{"compound": "Pt8CuAg15", "space_group": "Cm", "method": "r2SCAN+rVV10", "ΔHf [eV per atom]": 0.0}
{"compound": "Cu2P", "space_group": "Fm-3m", "method": "r2SCAN", "ΔHf [eV per atom]": -0.1}